{"formula": "β-Si3N4", "sg": "P63/m", "case": "vacancy of N, charge +2, spin 1/2, on the N site with 3 Si at a mean 1.73 Å, about Cs symmetry, nucleus: Si with 3 N at 1.68 Å, 3.5 Å from the atom with the most spin", "xc": "DD-PBE0 on HSE06 geometries", "remark": "this charge is never the stable one; the isotropic part lacks core polarization", "Fermi-contact hyperfine coupling a for silicon-29 [MHz]": -75.7, "anisotropic ²⁹Si hyperfine constant b (A∥ = a + 2b) [MHz]": -12.4}
{"formula": "silicon", "case": "Pt at a substitutional site adjacent to O at an interstitial site, charge -1, spin 1/2, about Cs symmetry, nucleus: Si with 1 Pt at 2.29 Å and 3 Si at 2.32 to 2.40 Å, 2.29 Å from the atom with the most spin", "xc": "DD-PBE0 on HSE06 geometries", "remark": "sensitive to the k-mesh; rough, as it's sensitive to the k-mesh; the isotropic part lacks core polarization", "Fermi-contact hyperfine coupling a for silicon-29 [MHz]": 16.2, "anisotropic ²⁹Si hyperfine constant b (A∥ = a + 2b) [MHz]": -0.35}